DFT results

Formula, Symmetry, System, Method, Remark, Result
free-standing (-111) slab of monoclinic (P21/c) HfO2 with 3 cation layers, -, 4 H2O adsorbed on each surface per 44 Å² cell, LDA on r²SCAN+rVV10 geometries, not checked against measurements; some molecules are loosely bound and turn easily; sensitive to the arrangement of H, absolute difference in E_vac between the top and bottom surfaces 0.00 eV
Ru2Al3, I4/mmm, "free-standing 0.71 nm thick (001) film, 5 atomic layers, both faces Al-terminated and cut 1.26 Å above the next Ru layer, 300 K, current along [010]", PBEsol + non-self-consistent spin-orbit coupling on rescaled r²SCAN geometries, not checked against measurements, ballistic conductance per unit width for a Fermi level shift of -0.2 eV 5.61 G₀/nm; ballistic conductance per unit width for a Fermi level shift of -0.1 eV 4.90 G₀/nm; ballistic conductance per unit width for a Fermi level shift of +0.1 eV 4.34 G₀/nm; ballistic conductance per unit width for a Fermi level shift of +0.2 eV 4.12 G₀/nm
"(10-10) surface of AlN, otherwise clean", -, "reaction In(CH3)2* + H* → InCH3* + CH4(g) (elimination from an adsorbed fragment; the group's CH3 leaves with the other site's H) at two bonded surface atoms (Al-H and N-In(CH3)2), cell area 1.23 nm²", rev-vdW-DF2//r²SCAN+rVV10, not checked against measurements; a higher saddle may lie on the way; the forward barrier counts from a state in which a bond has already changed; the saddle covers only a later part of the step; the surface rearranged as it relaxed, activation barrier from the start of the path 1.27 eV
bulk zinc blende (F-43m) ZnO, -, -, PBEsol on r²SCAN+rVV10 geometries, not checked against measurements, formation energy E_f with respect to bulk wurtzite (P63mc) 13.9 meV per cation
amorphous In-Ga-Zn-O (In:Ga:Zn = 1:1:4), -, "O atom (bonded to 1 Ga and 2 Zn; 3.19 Å from the defect) at an O vacancy (charge 0; the missing O was bonded to 2 In and 2 Zn; nearest metals In at 1.5 Å, Zn at 1.8 Å, Zn at 2.2 Å, Ga at 3.0 Å and In at 3.1 Å)", HSE06 on r²SCAN geometries, such values missed their lab check; a learned potential made the glass, electric quadrupole coupling constant C_Q of the O-17 nucleus 4.21 MHz
α-cristobalite SiO2(101) with 4.9 single Si-OH groups per nm², -, "reaction O-H* + CoCp(CO)2 → O-Co(CO)2* + CpH (first ligand exchange), 1.63 nm² supercell", r²SCAN+rVV10, not checked against measurements, "adsorption energy prior to reaction, negative for binding -0.78 eV; overall reaction energy, from separated reactants to separated products 1.43 eV; energy of the separated products relative to the separated reactants, at the best site found 0.96 eV; E(adsorbed products) − E(separated reactants), before desorption 0.35 eV; desorption energy of the gas-phase product 1.07 eV"
amorphous In-Ga-Zn oxide (In:Ga:Zn = 2:3:1), -, "In atom (neighbours O at 2.16, 2.20, 2.21, 2.22 and 2.49 Å; H at 1.81 Å; nearest metal Ga at 3.02 Å; 1.81 Å from the defect) at an O vacancy with one H 2.1 Å away (charge -1; as H on metal; the missing O was bonded to 1 In and 2 Ga; the metals nearest to the vacant site are Ga at 1.6 Å, Ga at 1.6 Å, In at 2.3 Å, Ga at 3.5 Å and Ga at 3.8 Å)", r²SCAN ΔSCF, "not checked against measurements; a learned potential made the glass; metals trap two of the electrons, and in HSE06 such forms are almost never as stable as charge +1; without the cell's charged background, about 0.2 eV higher per unit of positive charge", ΔBE(In 3d) relative to the In mean in the defect-free film 0.13 eV
"bilayer WSSe at the midpoint between AbA/BcB and AbA/CaC stacking (bottom layer S-W-Se, top layer Se-W-S, read upward)", -, "out-of-plane pressure of 1 GPa, stacking labeled bottom to top, anions in uppercase", r²SCAN+rVV10, not checked against measurements, stacking energy (enthalpy) relative to AbA BcB 18.14 meV per unit cell; vertical separation between the closest atomic planes of neighboring layers 3.297 Å
"indium zinc oxide (amorphous, 5 In per 1 Zn)", -, "In atom (bonded to 6 O; 3.82 Å from the defect) at an O vacancy (charge 0; the missing O was bonded to 1 In and 2 Zn; nearest metals Zn at 1.6 Å, Zn at 1.6 Å, In at 1.8 Å, In at 3.1 Å and In at 3.6 Å)", LAK on r²SCAN geometries, "such values missed their lab check, which had only other elements; a learned potential made the glass", C_Q(¹¹⁵In) -229 MHz
decomposition of adsorbed SiCl3OCH(CH3)2 to adsorbed CH3CH(CH3)O and adsorbed SiCl3 on Si/Ti-terminated Ti5Si3(0001), -, -, RPBE//rev-vdW-DF2, not checked against measurements; the program warned about an electronic state, reaction energy with each species adsorbed separately -1.67 eV
amorphous In-Ga-Zn oxide (In:Ga:Zn = 2:1:3), -, "Zn atom (bonded to 4 O; 3.92 Å from the defect) at an O vacancy holding one H (charge -1; as H on metal; the missing O was bonded to 2 In, 1 Ga and 1 Zn; nearest metals In at 2.0 Å, In at 2.2 Å, Zn at 2.5 Å, Ga at 3.0 Å and Zn at 3.1 Å)", LAK on r²SCAN geometries, "such values missed their lab check; a learned potential made the glass; metals trap two of the electrons, and in HSE06 such forms are almost never as stable as charge +1", ⁶⁷Zn NMR quadrupolar coupling parameter C_Q -20.9 MHz
isolated W adatom on 2 ML of pseudomorphic W on Ta(110), -, -, r²SCAN+rVV10, this method missed its lab check on metal adatoms; the added element's arrangement is assumed, "adatom adsorption energy E_ads (gas-phase atom as zero, negative if bound) -6.763 eV"